DFT results

When triclinic InKP [P-1] is calculated with hybrid DFT (HSE06), the hole mass (harmonic mean over directions) is 0.906 m_e.
When rhombohedral UNa₂I₆ [R-3] is calculated with PET-OMat-S+D3(BJ) (machine-learned potential), the volume is 39 Å³ per atom.
We ran DFT-LDA on a (110)-oriented surface of tetragonal IrFe₂Zr₃ [P4/mmm] (6.8 Å film) and found that its theoretical band gap is 0.0 eV.
We ran DFT (r2SCAN) on a Bi substitutional on W (next to 1 C and 5 N) in monoclinic W₃NbCN₃ [Cm] (1 in 9) and found that its substitution energy is 5.1 eV.
When the (110) surface of V4Mo5 [I4/mmm] (6.5 Å film) is calculated with r2SCAN+SOC, the density of states within about 0.2 eV of the Fermi level is 1.096 states/eV per atom.
When a (100)-oriented surface of orthorhombic Ir₂Si [Pnma] (7.9 Å film) is calculated with hybrid DFT (HSE06), the density of states within about 0.2 eV of the Fermi level is 0.414 states/eV per atom.
Measurements on GaP0.2As0.8 (alloy, F-43m) find a band gap of 1.67 eV (polycrystal, 1e+17 carriers per cm³, 300 K, direct, electroreflectance). We ran DFT-LDA on a (100)-oriented surface of orthorhombic ordered GaP₀.₂As₀.₈ [Imm2] (6.0 Å film) and found that its theoretical band gap is 0.3 eV.
When a (10-11)-oriented surface of hexagonal Sn₆Co₆Ti [P6/mmm] (12.0 Å film) is calculated with DFT (PBEsol), the work function is 4.6 eV.
When a neutral Co-on-Pt antisite (site 3 of 5) in VCoPt14 [P4/mmm] (32-atom cell) is calculated with DFT (r2SCAN) (remark: doubtful), the density of states within about 0.4 eV of the Fermi level is 1.086 states/eV per atom and the net spin moment of the cell is 12.85 μB.
When rhombohedral AlGa₂B₅N₈ [R3m] is calculated with DFT (r2SCAN), the lattice constant a is 2.793 Å and the lattice constant c is 55.24 Å.
When orthorhombic ordered Zr₂Al₀.₇₅In₀.₂₅ [Imm2] is calculated with MACE-MPA-0 (machine-learned potential), the formation energy is -0.3 eV per atom.
When trigonal AlNdSi₂ [P-3m1] is calculated with DFT (PBEsol), the lattice constant a is 4.094 Å, the lattice constant c is 11.00 Å, the density is 4.728 g/cm³, the mean distance to the nearest neighbour is 2.577 Å and the mean distance from Si to its 3 nearest neighbours is 2.424 Å.
When cubic SnRuVTi [F-43m] is calculated with MACE-MPA-0 (machine-learned potential), the shear modulus (Hill average) is 58.05 GPa, the Young's modulus (Hill average) is 156.6 GPa, the elastic constant C11 is 238.6 GPa, the elastic constant C12 is 139.5 GPa, the elastic constant C44 is 64.50 GPa and the Poisson's ratio (Hill average) is 0.349.
We ran hybrid DFT (HSE06) on a S substitutional on O (1-fold site) in orthorhombic bismuth metasilicate [Cmc2₁] (1 in 20) and found that its theoretical widest gap near the Fermi level is 3.568 eV and its theoretical gap between filled and empty levels is 3.568 eV.
When undoped ZnS (2H, P63mc) is measured, the band gap is 3.91 eV (2 K, gap at Gamma). We ran DFT (r2SCAN) on a Cr substitutional on Zn in wurtzite zinc sulphide [P6₃mc] (12.5% Cr) and found that its theoretical widest gap near the Fermi level is 0.931 eV and its theoretical gap between filled and empty levels is 0.000 eV.
When a S substitutional on O (site 1 of 3) in trigonal Ta₄Ba₅O₁₅ [P-3m1] (1 in 15) is calculated with DFT (PBEsol), the substitution energy is 3.7 eV.